DFT results

Compound & Space group & Functional & Weiss constant θ [K] \\
\hline
CsW(PO4)2 & C2/m, monoclinic & r2SCAN+U & 1.1 \\
CuZnSnO4 & Imma, orthorhombic & r2SCAN+U & 15 \\
BaFe(AsO4)2 & C2/m, monoclinic & r2SCAN+U & -47 \\
strontium iron niobate (Sr2FeNbO6) & P21/c, monoclinic & r2SCAN & -154 \\